With LAK on r²SCAN geometries, we obtain for a Zn atom (bonded to 6 O; to 4 O without the defect; 3.49 Å from the defect) at an O vacancy (charge 0; the missing O was bonded to 1 In, 1 Ga and 2 Zn; nearest metals In at 1.6 Å, Zn at 1.8 Å, Ga at 2.3 Å, Zn at 2.8 Å and Ga at 3.4 Å) in non-crystalline InGaZnO$_4$ formed by cooling at 270 kelvin per picosecond (remark: such values missed their lab check; a learned potential made the glass) an electric quadrupole interaction constant C_Q(⁶⁷Zn) of -22.7 MHz.